Simulation summary

Calculations on GeSi5C2 (Pmm2) (+2.4% uniaxial strain along [100]) with r2SCAN+SOC yield an average volume per atom of 15.1 A^3/atom.
With DFT-r2SCAN, we obtain for MgRb₂CsBr₅ (#71) ((100) plane strained biaxially by +1.5%) a longest center-to-vertex distance in the Cs coordination polyhedron of 4.030 angstrom and an ε⊥ (normal to the (100) plane) of -0.781 %.
Calculations on Cu₂Al₂S₂TeSe (#8) with DD-RSH-CAM yield a theoretical bandgap energy of 1.08 eV.
Calculations on La₂OTe₂ (#72) with DFT-PBEsol yield an average volume per atom of 27.2 A^3/atom.
Calculations on ilmenite-type magnesium titanium trioxide (-3.6% strain along [1-100], no Poisson relaxation) with rigid-ion Morse (force field) yield an E_strain of 14.90 meV per atom and a longitudinal stress in uniaxial tension (+) or compression (−) of -13.00 GPa.
With DFT-HSE06, we obtain for PbLaAgSeTe2 (Cmcm) an average volume per atom of 30.2 A^3/atom.
Calculations on cobalt distannide (CoSn₂) (#140) with DFT (LDA) yield a lowest optical phonon frequency at Γ (imaginary shown as negative) of 105.0 cm⁻¹.
Calculations on ZnCaP (#12) (+3% [010] uniaxial strain) with r2SCAN+rVV10 yield an average volume per atom of 21.1 A^3/atom.